* cubic V2Ti (space group Fd-3m), using the HfV2 cell parameters: DFT-r2SCAN mean distance to the nearest neighbour 2.726 Å, mean distance from the Ti site to its 16 nearest neighbours 3.056 Å